Calculated properties

C$_6$FI$_2$N$_3$O$_6$ (C2, no. 5); rVV10; average distance from the F site to its first coordination shell: 1.330 Å